Formula, Space group, Case, Theory, Remark, Result, measured
niobium diselenide, Pa-3, -, rVV10, -, DOS near E_F (about ±0.4 eV) 1.214 states/eV per atom; Voigt–Reuss–Hill shear modulus 29.35 GPa; aggregate Young's modulus Y (VRH) 79.84 GPa; energy difference ΔE with respect to the octahedral 1T phase 372.4 meV per atom; VRH Poisson's ratio 0.360; polycrystalline P-wave velocity 4.675 km/s, -
Mn6CoNi, P-6m2, -, DFT-PBEsol, -, net magnetic moment μ 0.00 μ_B/atom, -
Hf3ZrRu4, C2/m, -, BEEF-vdW, doubtful: it includes the strain energy of another functional's geometry, relative energy E_rel (reference: Pmmm ordering) 0.048 meV per atom, -
Sc2GeTe, P3m1, P3m1 order with 38% unlike pairs, BEEF-vdW, doubtful: it includes the strain energy of another functional's geometry, E_f -0.89 eV/atom, -
Pt4Co4Ga, I4/mmm, -, DFT-r2SCAN, -, incompressibility 208 GPa, -
Li2NbVS4, P-6m2, -, SevenNet-l3i5 (machine-learned potential), -, volume 15.3 Å³/atom, -
GeIn4STe6, P-3m1, -, rev-vdW-DF2, -, DOS near E_F (about ±0.4 eV) 0.391 states/eV per atom, -
GaAl6NP6, Cm, -, vdW-DF-cx, -, calculated E_gap 0.92 eV, -
PtZn2Ge, P6_3/mmc, "(0001) biaxial strain, ε = -3%", DFT-PBEsol, -, volume 15.0 Å³/atom, -
magnesium boron nitride, P4/mmm, "(100) biaxial strain, ε = +0.75%", DFT-HSE06, -, cell parameter along the c axis 7.918 angstrom; theoretical density 2.771 g cm⁻³; average nearest-neighbour interatomic distance 1.755 angstrom; smallest first-neighbour distance of magnesium 2.028 angstrom; longest center-to-vertex distance in the Mg coordination polyhedron 2.260 angstrom; strain perpendicular to the (100) plane -0.173 %, "Mg3BN3 (tetragonal, high-pressure phase): density 2.75 g/cm³"
C22Cl14, C2/m, -, rVV10, -, hole effective mass (harmonic mean over directions) 0.867 m0, -
CuVO3, Im-3, -, DFT-r2SCAN, -, RI at 589 nm 1.473; RI at 193 nm 1.575, -
orthorhombic indium vanadate, -, -, DFT-HSE06, -, calculated minimum vertical band gap 4.840 eV; Voigt–Reuss–Hill shear modulus 46.33 GPa; aggregate Young's modulus Y (VRH) 118.7 GPa; VRH Poisson's ratio 0.281; polycrystalline P-wave velocity 5.707 km/s; transverse acoustic velocity v_T in polycrystalline form 3.150 km/s, -
Sn2Zn3Se3Te2, R-3m, -, DFT-PBEsol, -, calculated E_gap 0.00 eV, -
ZrGe, Pnma, -1.5% biaxial strain in the (001) plane, DFT-PBEsol, -, volume 17.9 Å³/atom, -
Ba5Hg, C2/m, -, PET-OMat-S (machine-learned potential), -, lowest zone-center optical phonon frequency (negative if imaginary) 19.81 cm⁻¹, -
AuAsS4, C2/c, -, DFT-r2SCAN, -, m_e* 1.06 m0, -
HfV2SiC4, P3m1, at 8 GPa, DFT-r2SCAN, -, volume 11.6 Å³/atom, -
C6H9N3S2, P21, at 1 GPa, rVV10, -, volume 10.4 Å³/atom, -
CaSn2Bi2, R-3m, "(10-10) biaxial strain, ε = -2%", DFT-r2SCAN, -, DOS near E_F (about ±0.2 eV) 0.069 states/eV per atom; strain energy per atom 5.649 meV per atom; ⟨σ_∥⟩ (tension positive) -1.450 GPa, -
RaSnF6, R-3, -, DFT-HSE06, -, calculated minimum vertical band gap 7.507 eV; Voigt–Reuss–Hill shear modulus 20.50 GPa; aggregate Young's modulus Y (VRH) 47.55 GPa; single-crystal elastic constant C11 50.98 GPa; single-crystal elastic constant C12 4.95 GPa; single-crystal elastic constant C13 4.99 GPa, -
double perovskite Sr2AlTaO6, Fm-3m, -, DFT-PBEsol, -, threshold energy for strong absorption (10 per micrometer) 4.379 eV; power reflection coefficient at 589 nm 14.86 %; RI at 589 nm 2.254; extinction coefficient κ (λ = 589 nm) 0.000; RI at 193 nm 1.978, -
Sr2FeNbO6, I4/m, -, optPBE-vdW, not the ground state; doubtful, volume 12.4 Å³/atom, -
C2HgN2Se2, C2/m, under 1 GPa pressure, rev-vdW-DF2, -, volume 20.3 Å³/atom, -